Task: estimate the r²SCAN ΔSCF on r²SCAN+rVV10 geometries result for a surface Hf atom (bonded to 6 O, and to Cl of the adsorbate; 1.5 Å below the adsorbate-free surface's top heavy atom) beside intact adsorbed SiCl2 on hydroxylated monoclinic HfO2(-111) surface (2.3 terminal OH/nm², 2.3 bridging OH/nm²) (adsorption density 0.76 nm⁻²) (remark: its lab check passed, but had no case like this; at best metastable, as a reacted form is lower; less sure for a transition metal in a compound).
Answer: initial-state component of the Hf 4f7/2 binding energy shift with respect to the substrate line 0.20 eV